Computed values

amorphous 3:1:1 indium-gallium-zinc oxide, O atom (neighbours In at 2.09 Å (which has 5 O), In at 2.14 Å (5 O), Zn at 2.21 Å (4 O), In at 2.21 Å (5 O); 2.48 Å from the defect) at an O vacancy with one H 2.9 Å away (charge -1; as H on metal; the missing O was bonded to 2 In, 1 Ga and 1 Zn; the metals nearest to the vacant site are Ga at 1.4 Å, In at 2.0 Å, In at 2.2 Å, Zn at 2.4 Å and Ga at 3.2 Å); r2SCAN (remark: not checked against measurements; a learned potential made the glass; the structure isn't a minimum in HSE06; it may ionize in a larger cell; metals trap two of the electrons, and in HSE06 such forms are almost never as stable as charge +1; without the cell's charged background, about 0.2 eV higher per unit of positive charge; with the core hole its sign may differ); initial-state O 1s core-level shift (CLS) from the mean O binding energy in the defect-free film: -0.01 eV; defect-induced initial-state shift in the O 1s binding energy of the same atom: -0.42 eV
antipolar orthorhombic (Pbca) HfO2 doped with 6.25 cat.% Sr, charge-compensated by oxygen vacancies on 3.12% of the O sites, εxx = εyy = +2% referred to the polar phase's (111) plane, this phase's own lowest-energy orientation, one SQS realization, Hf30Sr2O62; LDA (remark: not checked against measurements; the polar phase is strongly distorted); ΔE vs. polar Pca21 film: -8.3 meV per formula unit
O-site F in amorphous Ga-Zn mixed oxide ([Ga]:[Zn] = 2:1), at an O position whose bonds measured 1.83 and 1.84 Å to Ga and 2.02 Å to Zn before the defect was introduced; HSE06 (relaxed in HSE06) (remark: a learned potential made the glass; not checked against measurements; one site in one model); Fermi level, counted upwards from the conduction band minimum, at which the ion takes two electrons and parts into a neutral O vacancy and a distant ion (charge +1): 0.17 eV
initially bare a-InGaZnO4 with 12.0 HBr adsorbed per nm², lateral cell area of 1.16 nm²; r²SCAN+rVV10 (remark: a rebuilt layer, which a real surface needn't reach; from a provisional projection; one patch of a glass that a learned potential made); average ICOHP of uncleaved gallium–oxygen back bonds before the surface is modified (raised surface Ga with 1 added Br attached): -5.90 eV; bond-averaged ICOHP after modification between a lifted surface Ga bound to 1 added Br and the O neighbours to which it is still back-bonded: -5.51 eV
ferroelectric o-phase (Pca21) Hf0.5Zr0.5O2 (001) layer between two grounded Ta-terminated TaN (111) contacts, 8 cation planes thick, ordered alloy, rock-salt TaN strained to fit the film, abrupt single-domain model, polarization counted from cubic fluorite, with 1 O removed for each outermost cation at its top interface; RPBE on r²SCAN+rVV10 geometries (remark: not checked against measurements; an electrode reconstructed); average electron barrier of the two contacts, poled up minus poled down: -0.88 eV; ΔE (Pup state minus P_down state): 0.11 J/m2
β-Ga2O3, defect pair of substitutional zirconium on the gallium site and interstitial hydrogen, most stable configuration of each charge state; HSE06 (remark: the pair may not be bound; not checked against measurements); lowest principal value of the defect elastic dipole, q = +2, Fermi energy at the valence-band maximum (expansion positive): 10.6 eV; middle eigenvalue of the elastic dipole tensor, charge state +2, EF at the valence band maximum (positive for lattice expansion): 14.5 eV; highest principal component of the elastic dipole tensor, P_max (charge state +2, Fermi level at the valence band maximum, positive for expansion of the host): 14.7 eV
CH2CH2OH on CH2CHCH2/Rh(111) at a precoverage of 3.0 CH2CHCH2/nm², simulation cell of 1.01 nm² in the surface plane; rev-vdW-DF2; Bader net charge Q_ads: -0.23 e; Δφ on adsorption: 0.26 eV; largest harmonic frequency of the adsorbed species: 3207 cm⁻¹
H2O adsorbed on the Ru(10-15) surface with 1.8 preadsorbed EtCp ligands per nm², simulation cell of 1.69 nm² in the surface plane; rev-vdW-DF2 (remark: this method missed its lab check on clean surfaces); ΔE_ads (negative for stable adsorption): -0.71 eV